r2SCAN+rVV10 run on CaMg5Sb4 (space group P-3m1) finished: density = 3.99 g/cc, energy relative to the most stable decomposition products = 5 meV atom⁻¹, cohesive energy of the solid = 2.93 eV/atom
r²SCAN run on CoPt3 (space group Pm-3m) finished: shear modulus = 96 GPa, E = 255 GPa